Task: estimate the rMS-RPBEl result for BaSWO6 [P3, no. 143].
Answer: formation energy -1.90 eV/atom

Q: What does DFT-r2SCAN give for Zn3V2O8 [P-1, no. 2] (remark: without LO-TO splitting)?
A: The highest zone-center phonon frequency is 908 cm-1.

Q: What does DFT-HSE06 give for HgCd4Se4Te [Imm2, no. 44]?
A: The theoretical smallest direct gap is 0.959 eV.

Q: What does DFT-PBEsol give for Cu2CaGeS4 [I-42m, no. 121]?
A: The bulk modulus is 67 GPa.

Q: What does DFT-PBEsol give for Hf3SnO8 [P-43m, no. 215]?
A: The formation energy is -3.15 eV/atom.

Task: estimate the DFT-r2SCAN result for M'-LuTaO4 [P2/c].
Answer: formation energy -3.55 eV/atom

In the lab, LiNbO3 (R3c) shows a band gap of 4.0 eV (approximate value).
Q: What does DFT-HSE06 give for ilmenite LiNbO3?
A: The theoretical band gap is 5.48 eV.

Q: What does DFT-r2SCAN give for SrCaAg2P2 [P-3m1, no. 164] (remark: doubtful)?
A: The mean electron effective mass is 0.98 m_e.

Task: estimate the SevenNet-0 (machine-learned potential) result for AgCuGa [P-6m2, no. 187] (remark: without LO-TO splitting).
Answer: highest zone-center phonon frequency 169 cm-1

Task: estimate the PET-MAD-S 1.6 (machine-learned potential) result for LiCu3TiSe4 [P-43m, no. 215].
Answer: bulk modulus 47 GPa

Task: estimate the rSCAN result for AuScTe2 [I-42d, no. 122] (remark: doubtful: it includes the strain energy of another functional's geometry).
Answer: formation energy -0.72 eV/atom

Task: estimate the SCAN0 result for Mg3HgSe4 [P-43m].
Answer: theoretical smallest direct gap 3.096 eV

Q: What does PET-OMAD-S (machine-learned potential) give for VHfMoC3 [P-3m1]?
A: The bulk modulus is 283 GPa.

Q: What does AM05 give for KTlGe2Br6 [R3, no. 146] (remark: doubtful: it includes the strain energy of another functional's geometry)?
A: The formation energy is -0.90 eV/atom.

Q: What does TM give for Nb8TaW3 [C2/m, no. 12]?
A: The volume is 17.2 Å³/atom.

Q: What does HISS give for AuNi3 [Pm-3m, no. 221]?
A: The volume is 12.6 Å³/atom.